According to r²SCAN, YNi2Al5 (Immm) has a C_abs/V of a small sphere in water (400–700 nm) of 12 μm²/μm³ and a C_abs/V of a small sphere in water (700–1350 nm) of 5.8 μm²/μm³.
At the r²SCAN+rVV10 shifted to the HSE06 gap level, Ac2SiI2 (R-3m) shows a calculated blueshift of the absorption onset from the bandgap of 0.00 eV, a direct absorption onset at α = 10 μm⁻¹ of 0.86 eV, a linear absorption coefficient (direct transitions, 589 nm) of 18 per μm and an ideal PCE at 0.5 μm absorber thickness (direct transitions only) of 26.5 %.